First-principles data

Within r2SCAN+rVV10, C22H14Br2O2 in #2 is found to have a nearest-neighbour bond length d(C–H) of 1.08 Å, a nearest-neighbour bond length d(C–O) of 1.22 Å, a shortest C–C distance of 1.33 Å and a nearest-neighbour bond length d(C–Br) of 1.91 Å.